α-cristobalite SiO2(101) with 4.9 single silanols per nm², reaction O-SiHMe2* + NH3 → O-SiMe2(NH2)* + H2 (co-reactant's ligand exchange; following O-H* + SiH2Me2 → O-SiHMe2* + H2; the grafted Si is bonded to one O of the surface), 1.63 nm² cell by HSE06-D3(BJ)//r2SCAN+rVV10 with a ωB97M-V cluster correction (remark: r2SCAN+rVV10 missed its lab check on barriers) → activation energy from the adsorbed state 1.55 eV, transition-state energy relative to the separated reactants 0.88 eV, reverse activation energy relative to the adsorbed products 1.81 eV